First-principles data

aqueous [Y(HO2)2(OH)(H2O)3], distorted dodecahedral, singlet, ligand bound by 2 O and 2 OH, protonated at coordinated O ×2; ligand, in any protonation state: peroxide | B3LYP-D4/C-PCM with no outer waters | shortest Y–O bond distance to the ligand 2.237 Å | longest bond length from Y to the ligand's O 2.242 Å | bond length from Y to the ligand's OH 2.431 Å | Y–OH bond length 2.237 Å | shortest Y–O(water) distance 2.440 Å | longest Y–OH2 bond length 2.512 Å